{"compound": "orthorhombic Ba2ZnSb2", "space_group": "#72", "system": "v(Ba)", "method": "HSE06", "transition level ε(0/−) measured from the VBM [eV]": 0.02, "transition level ε(0/−) measured down from the CBM [eV]": 0.78, "transition level ε(−/2−) measured from the VBM [eV]": 0.07, "transition level ε(−/2−) measured down from the CBM [eV]": 0.72}
{"compound": "cubic indium oxide", "system": "v(O)", "method": "PBE0", "remark": "at or just beyond a band edge in HSE06", "transition level ε(+/0) measured from the VBM [eV]": 3.09, "transition level ε(+/0) measured down from the CBM [eV]": 0.21}
{"compound": "cubic BaZn3Sn4O12", "space_group": "#204", "system": "Dy(Ba)", "method": "HSE06", "remark": "4f levels left out", "transition level ε(+/0) measured from the VBM [eV]": 2.95, "transition level ε(+/0) measured down from the CBM [eV]": 0.00}
{"compound": "monoclinic BaAlNbO5", "space_group": "#15", "system": "K(Ba)", "method": "r²SCAN with HSE06 band edges", "remark": "further charges may be stable", "transition level ε(0/−) measured from the VBM [eV]": 1.18, "transition level ε(0/−) measured down from the CBM [eV]": 3.30}
{"compound": "ilmenite-type zinc metatitanate", "space_group": "#148", "system": "Al(Zn)", "method": "r²SCAN with HSE06 band edges", "remark": "further charges may be stable", "transition level ε(+/0) measured from the VBM [eV]": 4.07, "transition level ε(+/0) measured down from the CBM [eV]": 0.70}
{"compound": "Cu2BeSiSe4", "space_group": "I-42m", "system": "N on Se's site", "method": "DD-RSH-CAM", "transition level ε(0/−) measured from the VBM [eV]": 0.08, "transition level ε(0/−) measured down from the CBM [eV]": 2.02}
{"compound": "monoclinic HZO", "space_group": "#4", "system": "Al(Hf)", "method": "HSE06", "transition level ε(+/−) measured from the VBM [eV]": 1.32, "transition level ε(+/−) measured down from the CBM [eV]": 4.41}
{"compound": "zircon-type ZrSiO4", "system": "Y(Zr)-N(O) pair", "method": "r²SCAN", "transition level ε(0/−) measured from the VBM [eV]": 1.22, "transition level ε(−/2−) measured from the VBM [eV]": 2.16}
{"compound": "AgCuHgGeS4", "space_group": "I-4", "system": "V on Cu's site", "method": "r²SCAN with HSE06 band edges", "remark": "further charges may be stable", "transition level ε(2+/+) measured from the VBM [eV]": 0.84, "transition level ε(2+/+) measured down from the CBM [eV]": 0.20}
{"compound": "InSbS", "space_group": "C2/m", "system": "S vacancy", "method": "r²SCAN+rVV10 with HSE06 band edges", "transition level ε(0/−) measured from the VBM [eV]": 1.13, "transition level ε(0/−) measured down from the CBM [eV]": 0.28, "transition level ε(−/2−) measured from the VBM [eV]": 1.15, "transition level ε(−/2−) measured down from the CBM [eV]": 0.26}
{"compound": "orthorhombic BaTa6O16", "space_group": "#38", "system": "v(Ba)", "method": "r²SCAN with HSE06 band edges", "remark": "By its imaginary polar vibration the perfect crystal would distort at 0 K, and these numbers are for the undistorted form", "transition level ε(−/2−) measured from the VBM [eV]": 0.36, "transition level ε(−/2−) measured down from the CBM [eV]": 3.33}
{"compound": "triclinic scandium(III) sulfide", "space_group": "#2", "system": "Zn(Sc), crystallographic site 2i, (x, y, z) = (0.33, 0.33, 0)", "method": "HSE06", "transition level ε(+/−) measured from the VBM [eV]": 0.36, "transition level ε(+/−) measured down from the CBM [eV]": 1.87}